An O atom (bonded to 3 Ga; 3.49 Å from the defect) at interstitial H (charge -1; as H on metal; nearest metals Ga at 1.6 Å, In at 2.5 Å, Ga at 3.0 Å, Ga at 3.2 Å and Ga at 3.5 Å) in amorphous In-Ga mixed oxide with a molar In-to-Ga ratio of 1:5 was studied in HSE06 on r2SCAN geometries (remark: such values missed their lab check; a learned potential made the glass; usually not the lowest form at this charge), where its NQCC C_Q for ¹⁷O equals 5.90 MHz.
Within HSE06 on r2SCAN geometries, an O atom (bonded to 3 In at 2.05 to 2.15 Å) in amorphous In-Ga oxide (In:Ga = 3:1) (defect-free, quenched sample 1) (remark: such values missed their lab check; a learned potential made the glass) is found to have a NQCC C_Q for ¹⁷O of 3.49 MHz.
Within LAK on r2SCAN geometries, an O atom (bonded to 1 Ga and 2 Zn; 2.80 Å from the defect) at an O vacancy holding two H (charge 0; as two H on metals; the missing O was bonded to 1 Ga and 3 Zn; nearest metals Ga at 1.9 Å, Zn at 2.0 Å, Zn at 2.0 Å, Zn at 2.3 Å and Ga at 3.4 Å) in amorphous In-Ga-Zn oxide (In:Ga:Zn = 1:3:6) (remark: such values missed their lab check; a learned potential made the glass; the sign means little, as η is near 1) is found to have a NQCC C_Q for ¹⁷O of 4.03 MHz.
An O atom (of a hydroxyl; neighbours Zn at 1.97 Å (which has 4 O), Zn at 2.15 Å (5 O), Ga at 2.18 Å (6 O); H at 0.983 Å; 0.98 Å from the defect) at interstitial H (charge -1; as a hydroxyl; nearest metals Zn at 2.5 Å, Ga at 2.6 Å, Ga at 2.6 Å, Zn at 2.7 Å and In at 3.0 Å) in InGaZnO₄ in the amorphous phase was studied in r2SCAN meta-GGA (remark: such values missed their lab check; a learned potential made the glass; it may ionize in a larger cell; metals trap two of the electrons, and in HSE06 such forms are almost never as stable as charge +1; includes a lasting rearrangement of the glass), where its NQCC C_Q for ¹⁷O equals -4.57 MHz and its electric field gradient asymmetry parameter equals 0.79.
An O atom (bonded to 1 In, 1 Ga and 2 Zn at 1.89 to 2.32 Å) in amorphous phase of In-Ga-Zn-O with 1:1:2 cation stoichiometry (defect-free, quenched sample 4) was studied in LAK on r2SCAN geometries (remark: such values missed their lab check; a learned potential made the glass), where its NQCC C_Q for ¹⁷O equals 2.66 MHz.
Within HSE06 on r2SCAN geometries, an O atom (bonded to 2 In and 2 Ga at 1.87 to 2.48 Å) in amorphous In-Ga-Zn oxide (In:Ga:Zn = 1:2:1) (defect-free, quenched sample 1) (remark: such values missed their lab check; a learned potential made the glass) is found to have a NQCC C_Q for ¹⁷O of 2.83 MHz.
An O atom (bonded to 3 In at 2.03 to 2.09 Å) in amorphous phase of In-Ga-Zn-O with 5:1:6 cation stoichiometry (defect-free, quenched sample 4) was studied in HSE06 on r2SCAN geometries (remark: such values missed their lab check; a learned potential made the glass), where its NQCC C_Q for ¹⁷O equals 3.75 MHz.
An O atom (bonded to 3 In and 1 Zn; 3.59 Å from the defect) at an O vacancy holding one H (charge +1; as H on metal; the missing O was bonded to 3 In and 1 Zn; nearest metals Zn at 2.2 Å, In at 2.2 Å, In at 2.3 Å, In at 2.3 Å and Zn at 3.4 Å) in amorphous In-Zn mixed oxide with a molar In-to-Zn ratio of 2:1 was studied in HSE06 on r2SCAN geometries (remark: such values missed their lab check; a learned potential made the glass), where its NQCC C_Q for ¹⁷O equals 3.51 MHz.
An O atom (bonded to 4 In; 3.49 Å from the defect) (the higher in coupling of 2 such) at interstitial H (charge +1; as a hydroxyl; nearest metals In at 2.4 Å, In at 2.4 Å, In at 2.8 Å, In at 2.9 Å and In at 3.3 Å) in amorphous In2O3 was studied in HSE06 on r2SCAN geometries (remark: such values missed their lab check; a learned potential made the glass), where its NQCC C_Q for ¹⁷O equals -2.46 MHz.
An O atom (bonded to 1 In and 2 Ga; 2.85 Å from the defect) at interstitial H (charge -1; as H on metal; nearest metals Ga at 1.8 Å, In at 2.0 Å, Ga at 2.8 Å, Ga at 3.0 Å and Ga at 3.2 Å) in amorphous In-Ga-Zn oxide (In:Ga:Zn = 2:3:1) was studied in HSE06 on r2SCAN geometries (remark: such values missed their lab check; a learned potential made the glass; usually not the lowest form at this charge), where its NQCC C_Q for ¹⁷O equals 6.59 MHz.
An O atom (bonded to 2 In and 2 Zn; 2.76 Å from the defect) at interstitial H (charge -1; as a hydroxyl; nearest metals In at 2.5 Å, Zn at 2.6 Å, In at 2.7 Å, In at 2.7 Å and In at 3.0 Å) in amorphous In-Ga-Zn oxide (In:Ga:Zn = 4:1:1) was studied in r2SCAN meta-GGA (remark: such values missed their lab check; a learned potential made the glass; it may ionize in a larger cell; metals trap two of the electrons, and in HSE06 such forms are almost never as stable as charge +1), where its NQCC C_Q for ¹⁷O equals -1.24 MHz and its electric field gradient asymmetry parameter equals 0.30.
An O atom (bonded to 2 In and 2 Ga at 1.89 to 2.30 Å) in amorphous In-Ga-Zn oxide (In:Ga:Zn = 4:2:3) (defect-free, quenched sample 1) was studied in LAK on r2SCAN geometries (remark: such values missed their lab check; a learned potential made the glass), where its NQCC C_Q for ¹⁷O equals 3.16 MHz.
An O atom (bonded to 4 Zn; 2.69 Å from the defect) at an O vacancy holding one H (charge +1; as H on metal; the missing O was bonded to 1 In and 3 Zn; nearest metals Zn at 1.7 Å, In at 2.1 Å, Zn at 2.2 Å, Zn at 2.5 Å and Zn at 3.1 Å) in amorphous In-Zn mixed oxide with a molar In-to-Zn ratio of 1:3 was studied in HSE06 on r2SCAN geometries (remark: such values missed their lab check; a learned potential made the glass), where its NQCC C_Q for ¹⁷O equals 1.56 MHz.
Within r2SCAN meta-GGA, an O atom (bonded to 3 Ga; 3.14 Å from the defect) at interstitial H (charge -1; as H on metal; nearest metals Ga at 1.6 Å, Zn at 1.8 Å, Ga at 2.9 Å, Ga at 3.2 Å and Zn at 3.2 Å) in amorphous Ga-Zn oxide (Ga:Zn = 2:1) (remark: such values missed their lab check; a learned potential made the glass; usually not the lowest form at this charge; includes a lasting rearrangement of the glass) is found to have a NQCC C_Q for ¹⁷O of 5.11 MHz and an electric field gradient asymmetry parameter of 0.36.
Within HSE06 on r2SCAN geometries, an O atom (bonded to 1 Ga and 3 Zn at 1.84 to 2.16 Å) in amorphous phase of In-Ga-Zn-O with 3:1:2 cation stoichiometry (defect-free, quenched sample 4) (remark: such values missed their lab check; a learned potential made the glass) is found to have a NQCC C_Q for ¹⁷O of -3.83 MHz.
Within r2SCAN meta-GGA, an O atom (of a hydroxyl; neighbours Ga at 1.93 Å (which has 4 O), Zn at 2.01 Å (5 O), In at 2.30 Å (6 O); H at 0.974 Å; 0.97 Å from the defect) at interstitial H (charge -1; as a hydroxyl; nearest metals Ga at 2.3 Å, Zn at 2.5 Å, In at 2.7 Å, In at 2.8 Å and Zn at 2.8 Å) in amorphous phase of In-Ga-Zn-O with 2:1:1 cation stoichiometry (remark: such values missed their lab check; a learned potential made the glass; it may ionize in a larger cell; metals trap two of the electrons, and in HSE06 such forms are almost never as stable as charge +1; includes a lasting rearrangement of the glass) is found to have a NQCC C_Q for ¹⁷O of -6.18 MHz and an electric field gradient asymmetry parameter of 0.54.
An O atom (bonded to 2 Ga and 1 Zn; 3.69 Å from the defect) at an O vacancy holding two H (charge +2; as one H on metal and a hydroxyl; the missing O was bonded to 4 Zn; nearest metals Zn at 2.1 Å, Zn at 2.2 Å, Zn at 2.3 Å, Zn at 2.8 Å and Zn at 3.7 Å) in amorphous Ga-Zn mixed oxide with a molar Ga-to-Zn ratio of 1:5 was studied in r2SCAN meta-GGA (remark: such values missed their lab check; a learned potential made the glass), where its NQCC C_Q for ¹⁷O equals 5.12 MHz and its electric field gradient asymmetry parameter equals 0.82.
An O atom (bonded to 3 Ga; 3.25 Å from the defect) at an O vacancy (charge 0; the missing O was bonded to 3 Ga; nearest metals Ga at 1.6 Å, Ga at 1.6 Å, Ga at 1.9 Å, Ga at 3.4 Å and Ga at 3.5 Å) in Ga₂O₃ in the amorphous phase was studied in r2SCAN meta-GGA (remark: such values missed their lab check; a learned potential made the glass), where its NQCC C_Q for ¹⁷O equals 5.27 MHz and its electric field gradient asymmetry parameter equals 0.10.
An O atom (bonded to 2 In, 1 Ga and 1 Zn at 2.03 to 2.13 Å) in amorphous phase of In-Ga-Zn-O with 2:2:1 cation stoichiometry (defect-free, quenched sample 6) was studied in r2SCAN meta-GGA (remark: such values missed their lab check; a learned potential made the glass; the sign means little, as η is near 1), where its NQCC C_Q for ¹⁷O equals -2.45 MHz and its electric field gradient asymmetry parameter equals 0.91.
Within LAK on r2SCAN geometries, an O atom (bonded to 3 Ga at 1.86 to 1.87 Å) in amorphous Ga-Zn mixed oxide with a molar Ga-to-Zn ratio of 5:1 (defect-free, quenched sample 2) (remark: such values missed their lab check; a learned potential made the glass) is found to have a NQCC C_Q for ¹⁷O of 5.22 MHz.
An O atom (bonded to 4 In at 2.10 to 2.20 Å) in amorphous In-Ga-Zn oxide (In:Ga:Zn = 10:1:1) (defect-free, quenched sample 1) was studied in r2SCAN with semicore states (remark: such values missed their lab check; a learned potential made the glass), where its NQCC C_Q for ¹⁷O equals 2.51 MHz.
An O atom (bonded to 2 Ga and 2 Zn at 1.87 to 2.27 Å) in amorphous phase of In-Ga-Zn-O with 1:3:2 cation stoichiometry (defect-free, quenched sample 2) was studied in r2SCAN with semicore states (remark: such values missed their lab check; a learned potential made the glass; the sign means little, as η is near 1), where its NQCC C_Q for ¹⁷O equals 3.51 MHz.
Within r2SCAN meta-GGA, an O atom (bonded to 3 In and 1 Ga at 1.95 to 2.37 Å) in amorphous phase of In-Ga-Zn-O with 3:2:1 cation stoichiometry (defect-free, quenched sample 1) (remark: such values missed their lab check; a learned potential made the glass) is found to have a NQCC C_Q for ¹⁷O of 2.16 MHz and an electric field gradient asymmetry parameter of 0.78.
An O atom (bonded to 1 In and 3 Zn; 2.94 Å from the defect) at an O vacancy (charge 0; the missing O was bonded to 2 In and 2 Zn; nearest metals In at 2.0 Å, Zn at 2.0 Å, Zn at 2.1 Å, In at 2.4 Å and Zn at 3.4 Å) in amorphous In-Zn oxide (In:Zn = 1:2) was studied in LAK on r2SCAN geometries (remark: such values missed their lab check; a learned potential made the glass; it may ionize in a larger cell), where its NQCC C_Q for ¹⁷O equals -3.91 MHz.
Within HSE06 on r2SCAN geometries, an O atom (neighbours Ga at 1.93 Å (which has 5 O), In at 2.11 Å (6 O), In at 2.18 Å (5 O); 1.87 Å from the defect) at an O vacancy (charge +2; the missing O was bonded to 3 In and 1 Ga; nearest metals Ga at 2.1 Å, In at 2.2 Å, In at 2.6 Å, In at 2.6 Å and Ga at 3.3 Å) in amorphous In-Ga mixed oxide with a molar In-to-Ga ratio of 2:1 (remark: such values missed their lab check; a learned potential made the glass) is found to have a NQCC C_Q for ¹⁷O of 2.56 MHz and an electric field gradient asymmetry parameter of 0.47.
Within HSE06 on r2SCAN geometries, an O atom (bonded to 4 In; 3.60 Å from the defect) at interstitial H (charge +1; as a hydroxyl; nearest metals In at 2.5 Å, In at 2.6 Å, In at 2.7 Å, In at 2.7 Å and In at 3.0 Å) in amorphous phase of In-Ga-Zn-O with 5:1:3 cation stoichiometry (remark: such values missed their lab check; a learned potential made the glass) is found to have a NQCC C_Q for ¹⁷O of -3.12 MHz.
An O atom (neighbours Ga at 1.86 Å (which has 3 O), Ga at 1.87 Å (4 O), In at 2.33 Å (5 O), In at 2.47 Å (6 O); 2.11 Å from the defect) at an O vacancy holding one H (charge +1; as H on metal; the missing O was bonded to 1 In and 2 Ga; nearest metals Ga at 1.7 Å, Ga at 1.9 Å, In at 2.2 Å, Ga at 3.4 Å and In at 3.4 Å) in amorphous phase of In-Ga-Zn-O with 1:4:1 cation stoichiometry was studied in HSE06 on r2SCAN geometries (remark: such values missed their lab check; a learned potential made the glass), where its NQCC C_Q for ¹⁷O equals -3.94 MHz and its electric field gradient asymmetry parameter equals 0.35.
An O atom (bonded to 3 In and 1 Ga; 2.44 Å from the defect) at interstitial H (charge -1; as H on metal; nearest metals Zn at 1.7 Å, In at 1.8 Å, In at 2.4 Å, In at 3.1 Å and Zn at 3.6 Å) in amorphous phase of In-Ga-Zn-O with 2:1:2 cation stoichiometry was studied in LAK on r2SCAN geometries (remark: such values missed their lab check; a learned potential made the glass; usually not the lowest form at this charge; the sign means little, as η is near 1), where its NQCC C_Q for ¹⁷O equals 3.31 MHz.